First-principles data

Formula; Space group; System; Method; Result
tetragonal Hf-Pt-Ga-Bi compound Hf2Pt2GaBi(110); I-42d; 8.9 Å film; r2SCAN+D3(BJ)-ATM; specific surface energy 1.90 J/m2
trigonal Cs-Na-Bi compound CsNa2Bi(10-10); P-3m1; 9.7 Å film; r²SCAN; E_vac − E_VBM 1.80 eV